DFT results

Task: estimate the PBEsol ΔSCF on r²SCAN+rVV10 geometries result for a surface Si atom (bonded to 3 N, and to O of the adsorbate; 0.3 Å below the adsorbate-free surface's top heavy atom; Si-N 1.62 to 1.80 Å, Si-adsorbate O 1.71 Å) beside intact adsorbed Mo(CO)6 on bare β-Si3N4(0001) (coverage 0.67 per nm²) (remark: its lab check passed, but had no case like this; the surface is metastable, as it has a lower form; at best metastable, as a reacted form is lower).
Answer: core-level Si 2p3/2 binding energy (from the vacuum level of the adsorbate-free surface, calibrated to one measured line) 106.68 eV and core-level Si 2p3/2 binding-energy shift (relative to the substrate's own line) -0.04 eV